| compound | space group | functional | result | experiment |
|---|---|---|---|---|
| orthorhombic Ag2SiO3 | P212121 | DFT (r2SCAN) | n (E ∥ a) 2.072; refractive index for light polarized along the b axis 2.106; nc 2.074 | - |
| Al7Te10 | R32 | DFT (r2SCAN) | refractive index for light polarized perpendicular to the c axis 2.617; nc 2.691 | - |
| orthorhombic Au2O(SeO3)2 | Pba2 | r²SCAN and r²SCAN+rVV10 | n (E ∥ a) 2.380; refractive index for light polarized along the b axis 2.441; nc 1.907 | - |
| SrCaZn2F8 | I-4 | DFT (r2SCAN) | refractive index for light polarized perpendicular to the c axis 1.501; nc 1.494 | - |
| CuGa3P2Se2 | P-4m2 | DFT (r2SCAN) | refractive index for light polarized perpendicular to the c axis 3.044; nc 3.114 | - |
| monoclinic Zn(N3)2 | C2 | DFT (r2SCAN) | n for E ∥ (θ = 88° from z, φ = 0° from x) 1.514; refractive index for light polarized along the b axis 1.668; n for E ∥ (θ = 2° from z, φ = 180° from x) 1.923 | - |
| orthorhombic NaP | P212121 | DFT (r2SCAN) | n (E ∥ a) 3.005; refractive index for light polarized along the b axis 2.453; nc 2.439 | - |
| trigonal SrNbAsO6 | P312 | DFT (r2SCAN) | refractive index for light polarized perpendicular to the c axis 2.046; nc 1.730 | - |
| triclinic Nb12MoO33 | P1 | DFT (r2SCAN) | n for E ∥ (θ = 74° from z, φ = −167° from x) 2.250; n for E ∥ (θ = 76° from z, φ = −73° from x) 2.252; n for E ∥ (θ = 22° from z, φ = 56° from x) 2.283 | - |
| triclinic ZrTiO4 | P1 | DFT (r2SCAN) | n for E ∥ (θ = 86° from z, φ = 95° from x) 2.272; n for E ∥ (θ = 23° from z, φ = −164° from x) 2.387; n for E ∥ (θ = 67° from z, φ = 3° from x) 2.420 | - |
| KIO3 | R3c | DFT (r2SCAN) | refractive index for light polarized perpendicular to the c axis 1.859; nc 1.721 | KIO3 (triclinic, P1): refractive index = 1.8343 (single crystal, at 589 nm, greatest principal value, 298 K), refractive index = 1.828 (single crystal, at 500 nm, middle principal value) |
| trigonal MgZnSeS | P3m1 | DFT (r2SCAN) | refractive index for light polarized perpendicular to the c axis 2.235; nc 2.184 | - |
| tetragonal ZnGaAlSe4 | I-4 | DFT (r2SCAN) | refractive index for light polarized perpendicular to the c axis 2.492; nc 2.482 | - |
| monoclinic AgGaP2S6 | C2 | DFT (r2SCAN) | n for E ∥ (θ = 1° from z, φ = 0° from x) 2.126; n (E ∥ a) 2.755; refractive index for light polarized along the b axis 2.756 | - |
| Sr2ZnSbP | Cmc21 | r²SCAN and r²SCAN+rVV10 | n (E ∥ a) 3.141; refractive index for light polarized along the b axis 2.814; nc 2.876 | - |
| Mg2TeSe | P3m1 | DFT (r2SCAN) | refractive index for light polarized perpendicular to the c axis 2.152; nc 2.176 | - |
| wurtzite-derived Mg2SbN3 | Cmc21 | DFT (r2SCAN) | n (E ∥ a) 2.196; refractive index for light polarized along the b axis 2.202; nc 2.300 | - |
| α-LiSiON | - | DFT (r2SCAN) | n (E ∥ a) 1.803; refractive index for light polarized along the b axis 1.716; nc 1.833 | - |
| MgZnTe2 | R3m | DFT (r2SCAN) | refractive index for light polarized perpendicular to the c axis 2.533; nc 2.480 | - |
| orthorhombic La2AgAlS5 | Cmc21 | DFT (r2SCAN) | n (E ∥ a) 2.656; refractive index for light polarized along the b axis 2.635; nc 2.634 | - |
| monoclinic Cu2B2Se3S | C2 | DFT (r2SCAN) | n for E ∥ (θ = 78° from z, φ = 180° from x) 2.882; refractive index for light polarized along the b axis 2.959; n for E ∥ (θ = 12° from z, φ = 0° from x) 2.959 | - |
| orthorhombic Zn3CrN4 | Pmn21 | DFT (r2SCAN) | n (E ∥ a) 2.958; refractive index for light polarized along the b axis 2.895; nc 3.019 | - |
| rhombohedral ZnScGaO4 | R3m | DFT (r2SCAN) | refractive index for light polarized perpendicular to the c axis 2.021; nc 1.990 | - |
| BaZnB2O5 | C2 | DFT (r2SCAN) | n for E ∥ (θ = 13° from z, φ = 0° from x) 1.620; n for E ∥ (θ = 77° from z, φ = 180° from x) 1.724; refractive index for light polarized along the b axis 1.740 | - |